DFT results

Crystal & Symmetry & Method & d ln M/d ln V & Incompressibility K [GPa] \\
\hline
EuCd2 & Imma & r2SCAN meta-GGA & 0.03 & 39.0 \\